DFT results

| formula | method | remark | result |
|---|---|---|---|
| amorphous Ta0.88Zr0.12O2.44 | r2SCAN+rVV10 | a learned potential made the glass | harmonic heat capacity (500 K) 0.360 J/(g K); harmonic heat capacity (600 K) 0.374 J/(g K) |
| amorphous silicon-hydrogen (95 at.% Si and 5 at.% H, 2.312 g/cm3) | r2SCAN+rVV10 | a learned potential made the glass | harmonic heat capacity (500 K) 0.844 J/(g K); harmonic heat capacity (600 K) 0.867 J/(g K) |
| amorphous Zn0.61Sn0.32Al0.07O1.35 | r2SCAN+rVV10 | a learned potential made the glass | harmonic heat capacity (500 K) 0.523 J/(g K); harmonic heat capacity (600 K) 0.539 J/(g K) |
| amorphous Ge0.38Se0.33Ga0.29 | r2SCAN+rVV10 | a learned potential made the glass | harmonic heat capacity (100 K) 0.221 J/(g K); harmonic heat capacity (150 K) 0.272 J/(g K); harmonic heat capacity (200 K) 0.297 J/(g K); harmonic heat capacity (250 K) 0.311 J/(g K); harmonic heat capacity (300 K) 0.318 J/(g K); harmonic heat capacity (400 K) 0.327 J/(g K) |
| amorphous Al92Sc8 oxide | r2SCAN+rVV10 | a learned potential made the glass | harmonic heat capacity (100 K) 0.220 J/(g K); harmonic heat capacity (150 K) 0.392 J/(g K); harmonic heat capacity (200 K) 0.545 J/(g K); harmonic heat capacity (250 K) 0.672 J/(g K); harmonic heat capacity (300 K) 0.772 J/(g K); harmonic heat capacity (400 K) 0.910 J/(g K) |
| amorphous Se0.75Ge0.2Ga0.05 | r2SCAN+rVV10 | a learned potential made the glass | harmonic heat capacity (500 K) 0.316 J/(g K); harmonic heat capacity (600 K) 0.318 J/(g K) |
| amorphous Se0.95As0.05 | r2SCAN+rVV10 | a learned potential made the glass | harmonic heat capacity (500 K) 0.311 J/(g K); harmonic heat capacity (600 K) 0.313 J/(g K) |
| amorphous Hf0.57Al0.31Si0.06Ti0.06O1.84 | r2SCAN+rVV10 | a learned potential made the glass | harmonic heat capacity (500 K) 0.427 J/(g K); harmonic heat capacity (600 K) 0.445 J/(g K) |